Simulation summary

hexagonal Gd2O3 [P-3m1] was studied in r2SCAN, where its maximum on-site magnetic moment equals 6.83 μB, its Js equals 0.00 T and its FM stabilisation energy against the most favourable competing order equals -4.6 meV per magnetic atom.
Within r2SCAN+rVV10, Ca5Sb3 [Pnma] (remark: the magnetic order is undecided) is found to have a maximum on-site magnetic moment of 0.08 μB, a Js of 0.05 T and a FM stabilisation energy against the most favourable competing order of 69 meV per magnetic atom.
Gd2CuZn [Fm-3m] was studied in PBE, where its maximum on-site magnetic moment equals 7.04 μB, its Js equals 0.00 T, its magnitude of the spin polarization at the Fermi level equals 0.0 % and its FM stabilisation energy against the most favourable competing order equals -9 meV per magnetic atom.
Within r2SCAN+rVV10, LaMnOTe [P21/m] (remark: the magnetic order is undecided) is found to have a maximum on-site magnetic moment of 3.72 μB, a Js of 0.00 T, a magnitude of the spin polarization at the Fermi level of 0.0 % and a FM stabilisation energy against the most favourable competing order of -0.7 meV per magnetic atom.
Within r2SCAN, Tm6AuBi2 [P-62m] (remark: 4f moments left out) is found to have a maximum on-site magnetic moment of 0.34 μB, a Js of 0.21 T, a magnitude of the spin polarization at the Fermi level of 16 % and a FM stabilisation energy against the most favourable competing order of 34 meV per magnetic atom.
RbAgMnO3 [P21/m] was studied in r2SCAN+U, where its maximum on-site magnetic moment equals 2.60 μB, its Js equals 0.00 T and its FM stabilisation energy against the most favourable competing order equals -68 meV per magnetic atom.
Within r2SCAN+U+rVV10, VRe2O9 [Cmc21] is found to have a maximum on-site magnetic moment of 0.67 μB, a Js of 0.00 T and a FM stabilisation energy against the most favourable competing order of -6 meV per magnetic atom.
Within r2SCAN+U, TiVO4 [Pca21] (remark: the magnetic order is undecided) is found to have a maximum on-site magnetic moment of 0.88 μB, a Js of 0.21 T and a FM stabilisation energy against the most favourable competing order of 0.0 meV per magnetic atom.
Tl2ReBr6 [I4/m] was studied in r2SCAN+rVV10, where its maximum on-site magnetic moment equals 1.92 μB, its Js equals 0.00 T and its FM stabilisation energy against the most favourable competing order equals -20 meV per magnetic atom.
Within r2SCAN, C15b ZrNi5 is found to have a maximum on-site magnetic moment of 0.71 μB, a Js of 0.25 T, a magnitude of the spin polarization at the Fermi level of 63 % and a FM stabilisation energy against the most favourable competing order of 66 meV per magnetic atom.
Within r2SCAN+rVV10, Cs2Ni2I3Br3 [P63/mmc] is found to have a maximum on-site magnetic moment of 1.42 μB, a Js of 0.00 T and a FM stabilisation energy against the most favourable competing order of -152 meV per magnetic atom.
Within r2SCAN, EuZrP2 [R-3m] is found to have a maximum on-site magnetic moment of 6.61 μB, a Js of 0.00 T, a magnitude of the spin polarization at the Fermi level of 0.0 % and a FM stabilisation energy against the most favourable competing order of -7 meV per magnetic atom.
LiFeCl4 [Fdd2] was studied in r2SCAN+U, where its maximum on-site magnetic moment equals 4.01 μB, its Js equals 0.00 T and its FM stabilisation energy against the most favourable competing order equals -39 meV per magnetic atom.
Within r2SCAN+U, BaGd2NiO5 [Immm] is found to have a maximum on-site magnetic moment of 6.86 μB, a Js of 0.00 T and a FM stabilisation energy against the most favourable competing order of -22 meV per magnetic atom.
MnCoAs [Pnma] was studied in PBE, where its maximum on-site magnetic moment equals 2.98 μB, its Js equals 0.94 T, its magnitude of the spin polarization at the Fermi level equals 42 % and its FM stabilisation energy against the most favourable competing order equals 106 meV per magnetic atom.
Within r2SCAN+U+rVV10, RaMnO(BO3) [Pnma] (remark: the magnetic order is undecided) is found to have a maximum on-site magnetic moment of 3.28 μB, a Js of 0.51 T and a FM stabilisation energy against the most favourable competing order of 0.0 meV per magnetic atom.